Calculated properties

A carbon–carbon defect pair (C_Si–C_i) in elemental silicon (Si) (charge 0, spin 1, about D2d symmetry, nucleus: Si with 4 Si at 2.35 to 2.36 Å, 7.22 Å from the atom with the most spin, mean of 8 alike) was studied in HSE (remark: the isotropic part lacks core polarization), where its isotropic ²⁹Si hyperfine coupling a equals -3.28 MHz and its axial ²⁹Si hyperfine coupling b (A∥ = a + 2b) equals -0.30 MHz.

An In atom (with a share of the trapped electrons; neighbours O at 2.27, 2.33 and 2.35 Å; nearest metal Zn at 3.32 Å; 1.66 Å from the defect) at an O vacancy (charge 0; the missing O was bonded to 2 In and 1 Ga; nearest metals In at 1.7 Å, In at 2.3 Å, Ga at 2.4 Å, Ga at 3.1 Å and Zn at 3.5 Å) in amorphous indium gallium zinc oxide with an atomic ratio of In:Ga:Zn = 3:1:2 was studied in r²SCAN (remark: a learned potential made the glass; it may ionize in a larger cell), where its gain of s electrons in the atom's sphere (relative to the same atom without the defect) equals 0.29.

Within r²SCAN, wurtzite-structure Al0.67Sc0.33N with 4.17% of its cation sites occupied by Gd (unstressed single-domain crystal, disorder represented by a single Al30Sc16Gd2N48 quasirandom cell) (remark: not checked against measurements) is found to have a piezoelectric constant e33 of 2.47 C/m², a piezoelectric constant e31 of -0.71 C/m², a piezoelectric constant e15 of -0.24 C/m² and a piezoelectric constant e31,f of a clamped film of -2.29 C/m².

Within ωB97M-V//ωB97X-D3(BJ), gaseous SnH3(SiMe3) (name: trihydrido(trimethylsilyl)tin) (remark: the ion is at best metastable) is found to have a root-mean-square radius of the extra electron's orbital in the relaxed anion of 2.6 Å.

Within RPBE//rev-vdW-DF2, the reaction RhCp(CO)2* + O* → RhCp(CO)* + CO2* on Rh(111) precovered with 5.1 O per nm² (1.57 nm² of surface per periodic cell) (remark: the barrier may be too high, as the path starts above the reactants' lowest state; the clean surface's cell may differ in width) is found to have an energy of the transition state less that on the clean surface, both relative to the gas of 1.22 eV.

Si-Si bond oxidation by H2O2 in water (silicon cluster model SiH2(SiH3)-SiH3) (3 additional explicit water molecules, 1 M etchant, stepwise oxidation) was studied in PBE0-D3(BJ)/SMD//B3LYP-D4 (remark: this method missed its lab check; the change with temperature is unreliable), where its log10 of the Eyring rate per bond in s⁻¹ (80 °C, 1 mol/L of etchant) equals -6.4.

Within r2SCAN+rVV10 on rev-vdW-DF2 geometries, an ordered monolayer of the phosphonic acid C12H11O3P (R-PO(OH)2 → RPO3H* + H*, R = biphenyl-4-yl, H* on a surface anion) on bare (001) surface of the monoclinic polymorph of WO3 (remark: not checked against measurements; a small difference, which magnifies errors; at one density or more, protons moved, so the layer isn't quite the equation's product) is found to have a reaction energy per added molecule (on going from 1.84 to 3.69 per nm², negative if favourable) of -3.0 eV.

The reaction Hf(NMe2)4 → C8H23HfN4* + H* (by C-H scission; Hf(NMe2)4 = tetrakis(dimethylamido)hafnium) at a full inhibitor layer of butylamine (bound by BuNH2 → C4H10N* + ½ H2; 6.1 per nm²), less one molecule per cell, on bare W(110) (1.48 nm² cell) was studied in r2SCAN+rVV10 (remark: not checked against measurements; from a constrained structure, not a true saddle), where its transition-state energy (relative to the separated reactants) equals 4.27 eV, its activation barrier (from the adsorbed state) equals 4.90 eV and its shift of the transition-state energy by the inhibitor (inhibited less uninhibited surface, each at its best site) equals 7.89 eV.

Within PBEsol on HSE06 geometries, a nitrogen–vacancy defect pair (N_O–V_O) in hafnon (hafnium(IV) silicate) (charge 0, spin 1/2, about Cs symmetry, nucleus: N with 1 Si at 1.63 Å and 2 Hf at 2.11 Å, part of the defect, 1.63 Å from the atom with the most spin) (remark: this charge is never the stable one) is found to have an isotropic ¹⁴N hyperfine coupling a of 14.2 MHz, an axial ¹⁴N hyperfine coupling b (A∥ = a + 2b) of 6.33 MHz, a quadrupole coupling eQVzz/h of ¹⁴N of 1.10 MHz and a net spin on the atom (in its Voronoi cell) of 0.115 electrons.

The band of the antisymmetric Si-O stretch of O bonded to two Si (the highest in wavenumber of 3 such; one mode per cell) on OSiMe3/OH-terminated a-SiO2 (2.1 and 2.1 groups/nm², respectively) (cell covering 1.5 square nanometres) was studied in r2SCAN+rVV10 (remark: such values missed their lab check in r2SCAN+rVV10; one small patch, and a learned potential made the glass), where its harmonic wavenumber equals 1123 cm-1 and its harmonic wavenumber with D in place of H equals 1123 cm-1.

Within r²SCAN, an Be atom dissolved interstitially in amorphous SiO2 (in the 0 charge state, mean over the most stable site of each cell) (remark: a learned potential made the glass) is found to have a Bader charge of Be of 1.75 e and a net spin moment of 0 μB.

an isolated system of one neutral carbon atom and one neutral rubidium atom (ΔE = E_pair − ΣE_atom, lowest electronic state identified) was studied in scalar-relativistic LDA (remark: not checked against measurements), where its interaction energy (0.9 Å apart) equals 69.85 eV, its interaction energy (1 Å apart) equals 42.67 eV, its interaction energy (1.1 Å apart) equals 26.06 eV, its interaction energy (1.2 Å apart) equals 15.97 eV, its interaction energy (1.3 Å apart) equals 9.825 eV and its interaction energy (1.4 Å apart) equals 6.010 eV.